{"compound": "GdLaB12", "space_group": "Fm-3m", "system": "+1% uniaxial strain parallel to [110]", "method": "DFT-PBEsol", "calculated VBM–CBM gap [eV]": 0.00}
{"compound": "BaCaHf2O6", "space_group": "P4/mmm", "system": "at 5 GPa", "method": "DFT-PBE", "effective mass of electrons [mₑ]": 0.49}